Computed values

Q: What does HSE give for tetragonal RbNaS (P4/nmm)?
A: The calculated least direct gap is 3.44 eV, the density is 2.79 g/cm³ and the energy above competing phases is -26 meV/atom.

Q: What does r²SCAN give for ThTi2N4 (Cmmm)?
A: The formation energy is -1.60 eV per atom.

Task: estimate the r²SCAN result for LaTeF (Pnma).
Answer: formation energy -3.04 eV per atom

Q: What does r²SCAN give for rhombohedral Ba2Zn15Al2 (R-3m)?
A: The formation energy is -0.17 eV per atom.

Task: estimate the r²SCAN result for orthorhombic OsSeS (Pca21).
Answer: density 10.20 g/cm³, energy above competing phases 20 meV/atom, cohesive energy 4.90 eV/atom and states at Fermi level 0.01 per eV per atom

Task: estimate the r²SCAN result for ZnSiAs2 (P-4m2).
Answer: density 4.71 g/cm³ and cohesive energy 3.20 eV/atom
Experiment gives ZnSiAs2 (chalcopyrite, I-42d) a density of 4.7 g/cm³.

Q: What does r²SCAN give for monoclinic Cs4PtCN2 (C2/m)?
A: The volume is 34.8 Å³ per atom.

Task: estimate the r2SCAN+rVV10 result for SrLu2PtO5 (P4/mbm).
Answer: volume 12.9 Å³ per atom